DFT results

Crystal, Symmetry, System, Functional, Quadrupole coupling eQVzz/h of ²⁷Al [MHz], Net spin on the atom (in its Voronoi cell) [electrons]
α-Al2O3, R-3c, "C on O's site next to a vacancy of O, charge -1, spin 1/2, about C1 symmetry, nucleus: Al with 5 O at 1.85 to 1.99 Å, 3.27 Å from the atom with the most spin", PBEsol on HSE06 geometries, 5.85, 0.175